Simulation summary

RPBE gives the (10-10) surface of ZrTiN2 in R-3m (4.5 Å film) (remark: doubtful: it includes the strain energy of another functional's geometry) a surface energy γ of 2.5 J/m^2.
LDA gives a (001) slab of Mg2Zn (about 10 Å thick ({0001} on the underlying hexagonal axes)) an electron work function of 4.0 eV.
PBEsol predicts that a substitutional Bi impurity at the Te site in cubic rhenium ditelluride in Pa-3 (6.25% Bi) has a unit-cell edge length a of 6.493 Å, a mean distance between the dopant and its 4 nearest neighbours of 2.826 Å and a relative change in mean atomic volume of 0.692 %.
PBE predicts that Ga substituting for Ge in GeSi2 in C2/m (8.33% Ga) has a unit-cell edge length a of 13.04 Å, a unit cell dimension b of 3.944 Å, a cell parameter along the c axis of 5.561 Å, a mean distance between the dopant and its 4 nearest neighbours of 2.439 Å and a relative change in mean atomic volume of 0.126 %.
PBEsol gives tetragonal Zr4AuP in P4/mcc a unit-cell edge length a of 6.553 Å, a cell parameter along the c axis of 5.348 Å, a crystal density of 8.574 g cm⁻³, an average nearest-neighbor distance ⟨dNN⟩ of 2.713 Å and a minimum atomic pair distance r_min of 2.674 Å.
PET-OMat-S (machine-learned potential) predicts that monoclinic TaNbAsP in Cm has a shear sound speed (polycrystalline) of 3.278 km/s and an elastic Debye temperature θD of 423.2 K.
PET-OMAD-S (machine-learned potential) predicts that the (010) orthorhombic magnesium silicon phosphide surface in Pna21 (4.0 Å film) has a surface energy γ of 0.7 J/m^2.
PBE predicts that the (11-20) surface of NiFe in R-3m (7.4 Å film) has a computed VBM–CBM gap of 0.0 eV.
PBEsol gives a neutral vacant C site in cubic Sc4C3N in Pm-3m (32-atom cell, from the pure elements) (remark: doubtful) a formation energy E_f of -1.7 eV.
PBE predicts that Ti substituting for Nb (site 4 of 4) in Nb6AsP5 in C2 (1 in 30) has a computed E_gap (HOMO-LUMO) of 0.000 eV.
PBE gives the (110) L10 iron palladium surface (11.5 Å film) a magnetic moment of 1.7 μ_B/atom.
LDA predicts that a neutral H interstitial in MnZrO3 in R-3 (40-atom cell, from the pure elements) (remark: doubtful: it includes the strain energy of another functional's geometry) has a formation energy E_f of 1.7 eV.
r2SCAN predicts that the (11-20) trigonal ordered Sn0.25Si0.25Ge0.5 surface in P3m1 (4.1 Å film, hydrogen-capped) has an E_vac − E_CBM of 2.7 eV.
PBEsol predicts that CoNiGeSi in P21/m has a formation enthalpy of -0.5 eV atom⁻¹.
AM05 gives the (001) monoclinic yttrium niobate surface in P2/c (10.5 Å film) an ionisation energy of 6.9 eV.
r2SCAN predicts that the (010) monoclinic Pb3Se2Te surface in C2/m (20.2 Å film) has an ionisation energy of 4.8 eV.